Calculated properties

DFT (r2SCAN) predicts that MgAuIn2 [Cmcm] has a main component Vzz of the EFG tensor at Mg of -1.72 ×10²¹ V/m², a Mg-site field-gradient asymmetry parameter of 0.94, a Mg quadrupolar coupling constant CQ (absolute value) of 8.29 MHz, a highest Mg NQR frequency of 2.21 MHz, a main component Vzz of the EFG tensor at In of -2.37 ×10²¹ V/m² and an In-site field-gradient asymmetry parameter of 0.12.
r2SCAN+rVV10 predicts that Cs2CuSbBr6 [Fm-3m] has an energy above hull (E_hull) of 18 meV per atom, a cohesive energy per atom of 2.95 eV/atom, a calculated density of 4.83 g/cm³ and a formation energy E_f calculated with spin–orbit coupling (SOC) of -1.204 eV/atom.
r2SCAN+U predicts that Ti3O5 [P2/c] has a bulk modulus K of 193 GPa.
r2SCAN+rVV10 predicts that Cs3La2CeTe6 [C2/m] has a NN Ce–Te separation of 3.22 Å, a NN La–Te separation of 3.25 Å and a NN Cs–Te separation of 3.81 Å.
r2SCAN+rVV10 gives C10H9BrO5 [P-1] a main component Vzz of the EFG tensor at Br of 79.5 ×10²¹ V/m², a Br-site field-gradient asymmetry parameter of 0.20, a Br quadrupolar coupling constant CQ (absolute value) of 593 MHz and a highest Br NQR frequency of 299 MHz.
DFT (r2SCAN) predicts that Sc4HfAs5 [Immm] has a DOS(EF) (with SOC) of 0.20 per eV per atom.
hybrid DFT (HSE06) gives Ba3La2UP6 [C2/m] a calculated direct gap Eg^dir of 1.14 eV, a calculated band-gap energy (incl. SOC) of 1.07 eV and a calculated smallest direct gap including spin–orbit coupling (SOC) of 1.14 eV.
DFT (r2SCAN) gives La2Pt3In5 [Cmc21] a DOS(EF) (with SOC) of 0.53 per eV per atom.
DFT (r2SCAN) predicts that ZrSb(PO4)3 [R3c] has a volume per atom of 14.4 A^3/atom.
DFT (r2SCAN) predicts that TiFe2Rh [F-43m] has a volume magnetization μ0M of 1.07 T and an electron spin polarisation at εF of 42 %.
DFT (r2SCAN) predicts that NiCu2Zn3 [P4/mmm] has a volume per atom of 12.2 A^3/atom.
r2SCAN shifted to the HSE06 gap gives MgRhF6 [P312] a long-wavelength index of refraction of 1.72, a high-frequency relative permittivity of 2.96, a refractive index at 589 nm of 1.82, a long-wavelength refractive-index anisotropy of 0.037, a birefringence at 589 nm of 0.006 and a direct absorption onset at α = 1 μm⁻¹ of 2.29 eV.